Computed values

Within r2SCAN, Mn6GeSi in P4/mmm is found to have a Si 3p PDOS per atom integrated over occupied states of 3.3 and a Si 3p-band center vs. EF (occupied states) of -4.43 eV.

Within r2SCAN, orthorhombic H4 Mg1 N12 P6 in Cmce is found to have a P 3p PDOS per atom integrated over occupied states of 1.5, a P 3p-band center vs. VBM (occupied states) of -6.78 eV, a N 2p PDOS per atom integrated over occupied states of 4.4, a N 2p-band center vs. VBM (occupied states) of -3.71 eV, a H 1s PDOS per atom integrated over occupied states of 0.4 and a H 1s-band center vs. VBM (occupied states) of -7.36 eV.

Within r2SCAN, tetragonal Bi1 Nb2 Pd9 in P4/mmm is found to have a Nb 4d PDOS per atom integrated over occupied states of 3.9, a Nb 4d-band center vs. EF (occupied states) of -3.58 eV, a Pd 4d PDOS per atom integrated over occupied states of 9.2, a Pd 4d-band center vs. EF (occupied states) of -3.56 eV, a Bi 6s PDOS per atom integrated over occupied states of 1.7 and a Bi 6s-band center vs. EF (occupied states) of -11.41 eV.

Within r2SCAN+rVV10, monoclinic Ac1 Cl6 K2 Rb1 in P2_1/c is found to have a Rb 4p PDOS per atom integrated over occupied states of 6.0, a Rb 4p-band center vs. VBM (occupied states) of -8.02 eV, a K 3p PDOS per atom integrated over occupied states of 6.0, a K 3p-band center vs. VBM (occupied states) of -11.00 eV, an Ac 6d PDOS per atom integrated over occupied states of 1.6 and an Ac 5f PDOS per atom integrated over occupied states of 0.5.

Within r2SCAN, rhombohedral F15 Pr1 Zr3 in R3m is found to have a Pr 5d PDOS per atom integrated over occupied states of 0.9, a Pr 5d-band center vs. VBM (occupied states) of -2.86 eV, a Zr 4d PDOS per atom integrated over occupied states of 1.4, a Zr 4d-band center vs. VBM (occupied states) of -2.94 eV, a F 2p PDOS per atom integrated over occupied states of 5.5 and a F 2p-band center vs. VBM (occupied states) of -1.77 eV.

hexagonal Ag1 Bi2 Rb5 in P6_3/mmc was studied in r2SCAN+rVV10, where its Bi 6p PDOS per atom integrated over occupied states equals 4.6 and its Bi 6p-band center vs. VBM (occupied states) equals -0.70 eV.

Within r2SCAN, Sr2Au7Bi in P-4m2 is found to have an Au 5d PDOS per atom integrated over occupied states of 9.8, an Au 5d-band center vs. EF (occupied states) of -4.37 eV, a Bi 6s PDOS per atom integrated over occupied states of 1.9, a Bi 6s-band center vs. EF (occupied states) of -11.04 eV, a Bi 6p PDOS per atom integrated over occupied states of 3.6 and a Bi 6p-band center vs. EF (occupied states) of -3.31 eV.

Within r2SCAN+rVV10, tetragonal Am1 Br1 O5 Te2 in I4/mmm is found to have an Am 6d PDOS per atom integrated over occupied states of 1.0, an Am 6d-band center vs. VBM (occupied states) of -4.54 eV, an Am 5f PDOS per atom integrated over occupied states of 6.2, an Am 5f-band center vs. VBM (occupied states) of -0.85 eV, a Te 5s PDOS per atom integrated over occupied states of 1.5 and a Te 5s-band center vs. VBM (occupied states) of -9.86 eV.

Within r2SCAN, tetragonal Au4 Ga3 In1 La2 in P-4m2 is found to have a La 5d PDOS per atom integrated over occupied states of 2.1, a La 5d-band center vs. EF (occupied states) of -2.38 eV, a La 4f PDOS per atom integrated over occupied states of 0.2, a La 4f-band center vs. EF (occupied states) of -1.88 eV, an Au 5d PDOS per atom integrated over occupied states of 9.5 and an Au 5d-band center vs. EF (occupied states) of -5.06 eV.

tetragonal Ru1 Sc1 Si2 Y1 in I-4m2 was studied in r2SCAN, where its Si 3p PDOS per atom integrated over occupied states equals 3.0 and its Si 3p-band center vs. EF (occupied states) equals -3.09 eV.

Within r2SCAN, monoclinic In5 Mg2 in C2/c is found to have an In 5s PDOS per atom integrated over occupied states of 1.4, an In 5s-band center vs. EF (occupied states) of -4.89 eV, an In 5p PDOS per atom integrated over occupied states of 2.1 and an In 5p-band center vs. EF (occupied states) of -3.38 eV.

Within r2SCAN, orthorhombic Au1 Ca1 Mg1 in Pnma is found to have an Au 5d PDOS per atom integrated over occupied states of 9.8 and an Au 5d-band center vs. EF (occupied states) of -4.96 eV.

monoclinic C2 I9 Y5 in P2_1/c was studied in r2SCAN+rVV10, where its Y 4d PDOS per atom integrated over occupied states equals 1.9, its C 2p PDOS per atom integrated over occupied states equals 3.3, its I 5p PDOS per atom integrated over occupied states equals 5.3 and its I 5p-band center vs. VBM (occupied states) equals -2.93 eV.

Within r2SCAN+U, Ni5VO4(BO3)2 in Pmc21 is found to have a Ni 3d PDOS per atom integrated over occupied states of 8.2, a Ni 3d-band center vs. EF (occupied states) of -3.27 eV, a V 3d PDOS per atom integrated over occupied states of 3.0, a V 3d-band center vs. EF (occupied states) of -3.26 eV, a B 2p PDOS per atom integrated over occupied states of 1.0 and a B 2p-band center vs. EF (occupied states) of -6.19 eV.

Within r2SCAN, cubic Al1 Cu1 Pt1 Sc1 in F-43m is found to have a Sc 3d PDOS per atom integrated over occupied states of 2.0, a Sc 3d-band center vs. EF (occupied states) of -2.77 eV, a Pt 5d PDOS per atom integrated over occupied states of 9.0, a Pt 5d-band center vs. EF (occupied states) of -4.02 eV, a Cu 3d PDOS per atom integrated over occupied states of 9.7 and a Cu 3d-band center vs. EF (occupied states) of -3.34 eV.

tetragonal Ag1 Au4 Ba2 Ge3 in P-4m2 was studied in r2SCAN, where its Ge 4s PDOS per atom integrated over occupied states equals 1.7, its Ge 4s-band center vs. EF (occupied states) equals -8.35 eV, its Ge 4p PDOS per atom integrated over occupied states equals 3.3 and its Ge 4p-band center vs. EF (occupied states) equals -2.88 eV.

monoclinic O4 Sr1 Te1 in C2/c was studied in r2SCAN, where its Te 5s PDOS per atom integrated over occupied states equals 0.7, its Te 5s-band center vs. VBM (occupied states) equals -9.40 eV, its Te 5p PDOS per atom integrated over occupied states equals 1.3, its Te 5p-band center vs. VBM (occupied states) equals -5.20 eV, its O 2p PDOS per atom integrated over occupied states equals 5.1 and its O 2p-band center vs. VBM (occupied states) equals -2.27 eV.

hexagonal Co2 Ga1 Ta1 in P6_3/mmc was studied in r2SCAN, where its Ga 4p PDOS per atom integrated over occupied states equals 2.6 and its Ga 4p-band center vs. EF (occupied states) equals -3.52 eV.

Within r2SCAN, Ag5Zn8 in I-43m is found to have an Ag 4d PDOS per atom integrated over occupied states of 9.8, an Ag 4d-band center vs. EF (occupied states) of -5.43 eV, a Zn 3d PDOS per atom integrated over occupied states of 10 and a Zn 3d-band center vs. EF (occupied states) of -7.72 eV.

Within r2SCAN+rVV10, Bi2Cu2InO4Se2 in I4/mmm is found to have a Bi 6s PDOS per atom integrated over occupied states of 1.7, a Bi 6s-band center vs. EF (occupied states) of -9.63 eV, a Bi 6p PDOS per atom integrated over occupied states of 1.5, a Bi 6p-band center vs. EF (occupied states) of -4.65 eV, a Cu 3d PDOS per atom integrated over occupied states of 9.7 and a Cu 3d-band center vs. EF (occupied states) of -2.51 eV.

HoRhSn in P-62m was studied in r2SCAN, where its Ho 5d PDOS per atom integrated over occupied states equals 2.1, its Ho 5d-band center vs. EF (occupied states) equals -2.41 eV, its Rh 4d PDOS per atom integrated over occupied states equals 8.4, its Rh 4d-band center vs. EF (occupied states) equals -2.30 eV, its Sn 5s PDOS per atom integrated over occupied states equals 1.3 and its Sn 5s-band center vs. EF (occupied states) equals -7.81 eV.

cubic Cd1 Cs2 F6 Ni1 in Fm-3m was studied in r2SCAN+U, where its Cs 5p PDOS per atom integrated over occupied states equals 5.9, its Cs 5p-band center vs. VBM (occupied states) equals -5.02 eV, its Cd 4d PDOS per atom integrated over occupied states equals 10, its Cd 4d-band center vs. VBM (occupied states) equals -5.92 eV, its Ni 3d PDOS per atom integrated over occupied states equals 8.1 and its Ni 3d-band center vs. VBM (occupied states) equals -1.71 eV.

cubic Se7 Te1 Zn8 in F-43m was studied in r2SCAN, where its Se 4p PDOS per atom integrated over occupied states equals 5.2 and its Se 4p-band center vs. VBM (occupied states) equals -2.65 eV.

monoclinic Nb1 Ta4 V1 in C2/m was studied in r2SCAN, where its Ta 5d PDOS per atom integrated over occupied states equals 4.0, its Ta 5d-band center vs. EF (occupied states) equals -1.79 eV, its Nb 4d PDOS per atom integrated over occupied states equals 4.4, its Nb 4d-band center vs. EF (occupied states) equals -1.73 eV, its V 3d PDOS per atom integrated over occupied states equals 3.8 and its V 3d-band center vs. EF (occupied states) equals -1.40 eV.

Within r2SCAN, rhombohedral Co1 La1 Ni2 in R3m is found to have a Ni 3d PDOS per atom integrated over occupied states of 8.8 and a Ni 3d-band center vs. EF (occupied states) of -2.06 eV.

trigonal Br6 Ga1 Rb1 U1 in P-31c was studied in r2SCAN+U, where its Rb 4p PDOS per atom integrated over occupied states equals 6.0, its Rb 4p-band center vs. VBM (occupied states) equals -10.16 eV, its Ga 4s PDOS per atom integrated over occupied states equals 2.0, its Ga 4s-band center vs. VBM (occupied states) equals -2.76 eV, its Ga 4p PDOS per atom integrated over occupied states equals 0.9 and its U 6d PDOS per atom integrated over occupied states equals 2.2.

cubic Au3 Hf1 Te4 in P-43m was studied in r2SCAN+rVV10, where its Te 5p PDOS per atom integrated over occupied states equals 4.3 and its Te 5p-band center vs. EF (occupied states) equals -2.87 eV.

tetragonal Gd1 Sb2 Y1 Zr2 in I4mm was studied in r2SCAN+rVV10, where its Gd 5d PDOS per atom integrated over occupied states equals 2.3, its Gd 5d-band center vs. EF (occupied states) equals -2.16 eV, its Gd 4f PDOS per atom integrated over occupied states equals 7.0, its Gd 4f-band center vs. EF (occupied states) equals -5.63 eV, its Y 4d PDOS per atom integrated over occupied states equals 2.2 and its Y 4d-band center vs. EF (occupied states) equals -2.11 eV.

Within r2SCAN, tetragonal Ga5 Mn1 Zr1 in P4/mmm is found to have a Ga 4p PDOS per atom integrated over occupied states of 2.1 and a Ga 4p-band center vs. EF (occupied states) of -3.80 eV.

Within r2SCAN+rVV10, Na5AsS4Cl2 in Amm2 is found to have an As 4s PDOS per atom integrated over occupied states of 1.4, an As 4s-band center vs. VBM (occupied states) of -12.68 eV, an As 4p PDOS per atom integrated over occupied states of 2.7, a S 3p PDOS per atom integrated over occupied states of 4.8, a S 3p-band center vs. VBM (occupied states) of -1.58 eV and a Cl 3p PDOS per atom integrated over occupied states of 5.8.

Within r2SCAN, rhombohedral O3 W1 in R-3c is found to have a W 5d PDOS per atom integrated over occupied states of 3.0, a W 5d-band center vs. VBM (occupied states) of -4.39 eV, an O 2p PDOS per atom integrated over occupied states of 4.8 and an O 2p-band center vs. VBM (occupied states) of -2.61 eV.

monoclinic Hg1 O4 W1 in C2/c was studied in r2SCAN, where its Hg 5d PDOS per atom integrated over occupied states equals 9.8, its Hg 5d-band center vs. VBM (occupied states) equals -4.94 eV, its W 5d PDOS per atom integrated over occupied states equals 3.1, its W 5d-band center vs. VBM (occupied states) equals -4.09 eV, its O 2p PDOS per atom integrated over occupied states equals 4.9 and its O 2p-band center vs. VBM (occupied states) equals -2.76 eV.